DFT results

- amorphous In-Ga oxide (In:Ga = 1:2), In atom (neighbours O at 2.04, 2.10, 2.17, 2.26, 2.37 and 2.41 Å; nearest metal Ga at 2.96 Å; 5.94 Å from the defect) at an O vacancy holding one H (charge 0; as H on metal; the missing O was bonded to 2 In and 1 Ga; nearest metals Ga at 1.8 Å, In at 2.2 Å, In at 2.3 Å, Ga at 3.0 Å and Ga at 3.4 Å): HSE06 on r²SCAN geometries (remark: a learned potential made the glass; this form is never the stable one in HSE06) net s spin on the atom (in its PAW sphere) 0.002 electrons, net p spin on the atom (in its PAW sphere) 0.001 electrons, net d spin on the atom (in its PAW sphere) 0.000 electrons
- rutile (TiO2), Ti-site vacancy (V_Ti), charge -3, spin 1/2, about C1 symmetry, nucleus: O with 3 Ti at 1.94 to 2.00 Å, 2.45 Å from the atom with the most spin: DD-PBE0 on HSE06 geometries (remark: this charge is never the stable one) isotropic ¹⁷O hyperfine coupling a -21.0 MHz, axial ¹⁷O hyperfine coupling b (A∥ = a + 2b) -22.1 MHz, quadrupole coupling eQVzz/h of ¹⁷O 1.60 MHz, net spin on the atom (in its Voronoi cell) 0.133 electrons
- hexagonal Ti (P63/mmc), vacancy-mediated migration of Co, on Ti's site, paired with a vacancy of Ti: RPBE on r²SCAN geometries (remark: not checked against measurements; a lower path may be missing) migration barrier (within the (001) plane) 0.70 eV, upper bound on the migration barrier (in all three dimensions) 0.71 eV, top of the highest hop in which the guest moves (above the lowest guest-vacancy pair) 0.70 eV
- Pt at the coincidence interface of Cu(111) with Ru(0001), one solute atom per 0.72 nm², matched at 13:12 surface cells, rotated by 16.1°, Ru strained by -2.7% and -2.7%: r2SCAN (remark: not checked against measurements; an idealized interface, with no sites tried inside the Ru; the conductor would break within itself first) free-surface segregation energy from a substitutional site in bulk Cu (negative if bound) (solute on the Cu fracture surface) -0.17 eV
- the gas-phase reaction GaMe3(OMe2) → GaMe3 + Me2O: PBE0-D3(BJ) (remark: this method missed its lab check) bond dissociation enthalpy at 298 K 46.5 kJ/mol, reaction entropy at 298 K and 1 bar 155 J/(mol K)
- gaseous CF2ClCF2Cl, name: 1,2-dichlorotetrafluoroethane: binary-encounter-Bethe (BEB) theory on Hartree-Fock orbitals with an ωB97M-V threshold (remark: not checked against measurements) total electron-impact ionization cross section at 200 eV 10.2 Å², total electron-impact ionization cross section at 500 eV 6.50 Å², total electron-impact ionization cross section at 1000 eV 4.08 Å²
- H solute at the (10-13)[1-210] symmetrical tilt grain boundary in hcp Ru, one solute atom per 0.67 nm²: RPBE (remark: only its sign in r2SCAN was checked against measurements) Rice-Wang change in the work of separation per solute atom (negative if embrittling) (solute at its most stable site on either fracture surface) -0.65 eV
- C49 ZrSi2: r²SCAN+rVV10//rev-vdW-DF2 harmonic enthalpy of formation at 298 K -0.692 eV/atom